According to EAM (force field), Fe3Co2Ni7 intermetallic (Pmm2) (+3.6% biaxial strain in the (001) plane) has a volume of 11.2 Å³/atom.